r²SCAN+D3(BJ)-ATM gives RhCu2Sn (C2/m) a volume of 14 Å³/atom. SevenNet-0 (machine-learned potential) predicts that CsPdI3 (C2/m) (remark: doubtful: it relaxed to a cell whose proportions differ from the given one's by over 8%) has a lowest optical phonon at the zone centre (negative if imaginary) of 14.42 cm⁻¹.